Simulation summary

Mg21Ca11Li2Ge2O36 (space group P3m1) by PBE0 -> density 3.61 g/cm3, decomposition energy (negative if stable) 135 meV per atom
TcMo16Zn6LiO56 (space group P1) by r²SCAN -> density 3.35 g/cm3, decomposition energy (negative if stable) 72 meV per atom
BaGe4O9 (space group Pca2_1) by r²SCAN -> density 5.07 g/cm3, decomposition energy (negative if stable) 10 meV per atom, E_coh 5.17 eV/atom; vs measured: BaGe4O9 (hexagonal): density = 5.09 g/cm³
Be2PN3 (space group Cmc2_1) by r²SCAN -> density 3.22 g/cm3, E_coh 5.38 eV/atom
VAl2O4 (space group Imma) by r2SCAN+U -> density 4.17 g/cm3, decomposition energy (negative if stable) 60 meV per atom
Nb5Au2 (space group I4/mmm) by r²SCAN -> density 11.40 g/cm3, decomposition energy (negative if stable) 32 meV per atom, E_coh 5.69 eV/atom, density of states at the Fermi level 0.92 per eV per atom
Ba2LiKB12Se2 (space group Imm2) by r²SCAN -> density 3.99 g/cm3, decomposition energy (negative if stable) 47 meV per atom, E_coh 5.42 eV/atom, density of states at the Fermi level 0.03 per eV per atom
YPbSnGe (space group Cmcm) by r²SCAN -> density 7.89 g/cm3, decomposition energy (negative if stable) 87 meV per atom, E_coh 3.94 eV/atom, density of states at the Fermi level 0.35 per eV per atom
BaY2Hf4S12 (space group C2/m) by r2SCAN+rVV10 -> density 4.81 g/cm3, decomposition energy (negative if stable) 33 meV per atom, E_coh 5.96 eV/atom
WV (space group Imma) by r²SCAN -> density 13.44 g/cm3, decomposition energy (negative if stable) -1 meV per atom, E_coh 6.40 eV/atom, density of states at the Fermi level 0.83 per eV per atom
GaFe6Sc7 (space group R-3) by r²SCAN -> density 4.91 g/cm3, decomposition energy (negative if stable) 185 meV per atom, E_coh 4.25 eV/atom, density of states at the Fermi level 0.69 per eV per atom
AlPt7 (space group Fm-3m) by r²SCAN -> density 19.20 g/cm3, decomposition energy (negative if stable) 27 meV per atom, E_coh 5.77 eV/atom, density of states at the Fermi level 1.16 per eV per atom
NaSr3SiS3 (space group P-42m) by r²SCAN -> density 3.16 g/cm3, decomposition energy (negative if stable) 53 meV per atom, E_coh 4.31 eV/atom
Sc2RuAl (space group Fm-3m) by r²SCAN -> density 5.11 g/cm3, decomposition energy (negative if stable) 64 meV per atom, E_coh 5.04 eV/atom, density of states at the Fermi level 0.54 per eV per atom
Zr6Cu4N6Se5 (space group R-3m) by r²SCAN -> density 6.58 g/cm3, decomposition energy (negative if stable) 63 meV per atom, E_coh 5.67 eV/atom, density of states at the Fermi level 0.07 per eV per atom
ZnMgSe2 (space group Pmn2_1) by r2SCAN+rVV10 -> density 4.25 g/cm3, decomposition energy (negative if stable) 25 meV per atom, E_coh 3.35 eV/atom
SrO2 (space group Pna21) by r²SCAN -> density 4.50 g/cm3, decomposition energy (negative if stable) -100 meV per atom, E_coh 4.59 eV/atom; vs measured: SrO2 (I4/mmm): density = 4.78 g/cm³
MgTeO3 (space group Pnma) by GGA-PBEsol -> density 5.58 g/cm3, decomposition energy (negative if stable) 32 meV per atom
NaSnP (space group R3m) by r2SCAN+rVV10 -> density 3.75 g/cm3, decomposition energy (negative if stable) 27 meV per atom, E_coh 3.08 eV/atom
AlGaS3 (space group P321) by r2SCAN+rVV10 -> density 3.12 g/cm3, decomposition energy (negative if stable) 32 meV per atom, E_coh 4.21 eV/atom
Al3Nb2Sc (space group Cmmm) by r²SCAN -> density 4.97 g/cm3, decomposition energy (negative if stable) 83 meV per atom, E_coh 4.97 eV/atom, density of states at the Fermi level 0.56 per eV per atom
WSi2O6 (space group C2/c) by r2SCAN+U -> density 5.17 g/cm3, decomposition energy (negative if stable) 74 meV per atom
Hg2Mg2TeSe3 (space group C2) by r2SCAN+rVV10 -> density 5.84 g/cm3, decomposition energy (negative if stable) 81 meV per atom, E_coh 2.73 eV/atom
In8As7P (space group F-43m) by r2SCAN+rVV10 -> density 5.51 g/cm3, decomposition energy (negative if stable) 2 meV per atom, E_coh 3.24 eV/atom